Computed values

Task: estimate the DFT-r2SCAN result for Ti8AuSn2 in C2/m.
Answer: E_form -0.30 eV/atom

Q: What does r2SCAN+rVV10 give for Rb2LiBiCl6 in Fm-3m?
A: The chlorine 3p band centre (filled states only, valence band top at zero) is -1.73 eV.

Task: estimate the r2SCAN+rVV10 result for K4BeP2 in R-3m.
Answer: avg. Bader vol. (K) 24.9 Å^3, avg. Bader vol. (Be) 4.2 Å^3 and avg. Bader vol. (P) 55.8 Å^3

Task: estimate the DFT-r2SCAN result for TiFeCoSi in F-43m (remark: metallic, and in good metals electrons carry most of the heat).
Answer: bulk-to-shear modulus ratio 1.64, compressional wave velocity 7.46 km s⁻¹, transverse wave speed cT 4.33 km s⁻¹, vm 4.80 km s⁻¹, Debye temp. 632 K and minimal lattice thermal conductivity (k_min) 1.8 W/(m K)

Task: estimate the r2SCAN+U result for Cr3Ta8O24 in Pmm2.
Answer: D(EF) 0.040 per eV per atom

Q: What does DFT-r2SCAN give for Rb2CeCuF8 in P-1?
A: The magnetization M is 0.08 μB/atom.

Task: estimate the DFT-r2SCAN result for Ca3Al2As4 in Pnnm.
Answer: avg. Bader vol. (Ca) 14.4 Å^3, avg. Bader vol. (Al) 7.8 Å^3 and avg. Bader vol. (As) 39.6 Å^3

Q: What does DFT-r2SCAN give for La2RhSi in P2_1/m?
A: The E_form is -0.81 eV/atom.

Q: What does r2SCAN+U shifted to the HSE06 gap give for CdZnNi2F8 in Cmmm?
A: The refractive index at 589 nm for light polarized along a is 1.54, the refractive index for 589 nm light polarised parallel to the b-axis is 1.54 and the refractive index along the c axis at 589 nm is 1.57.

Q: What does r2SCAN+rVV10 give for K6Pd3Br4Cl8 in Amm2?
A: The valence-band separation Ev1 − Ev2 is 0.14 eV.

Task: estimate the DFT-HSE06 result for K2CrNpTe4 in P2/m.
Answer: calculated smallest direct band-gap energy Eg,dir 0.61 eV

Task: estimate the r2SCAN+rVV10 result for BaLa4Sb5 in Immm.
Answer: unscreened intraband plasma energy 2.27 eV, lowest principal unscreened plasma frequency 2.02 eV, energy of the lowest-lying plasmon 12.84 eV, solar absorptance of an opaque sample 65 %, daylight transmittance of a 10 nm film 51 % and bandwidth of hyperbolic dispersion 0.00 eV

Q: What does r2SCAN+rVV10 give for SrLaAuTe3 in Cmcm?
A: The ∂Eg/∂p is -35.4 meV/GPa, the calculated band gap volume deformation potential is 1.42 eV, the calculated slope of the minimum direct gap vs. ln(V/V0) is 0.80 eV and the hydrostatic bulk modulus is 40.3 GPa.

Task: estimate the DFT-r2SCAN result for Ni3PdPt in C2/m.
Answer: D(EF) 0.92 per eV per atom

Task: estimate the r2SCAN+U result for InAlCr2O6 in R3.
Answer: elastic constant C15 -9.0 GPa

Q: What does DFT-r2SCAN give for Eu2TiSbO7 in Ima2?
A: The plasma frequency is 0.41 eV, the Fermi velocity vF (rms) is 0.33 ×10⁵ m/s, the product of resistivity and mean free path is 112 ×10⁻¹⁶ Ω m², the lowest plasma frequency ωp is 0.25 eV, the ħω_p (max) is 0.49 eV and the ρλ product along the best axis is 85.9 ×10⁻¹⁶ Ω m².